First-principles data

hybrid DFT (HSE06) predicts that the C_O defect in c-In2O3 (q = -1, spin S = 1/2) has an interatomic distance r(C–In) to the 4th closest In atom of 2.36 Å and a spring constant along the line from carbon to the 4th closest indium atom of 2.2 eV/Å².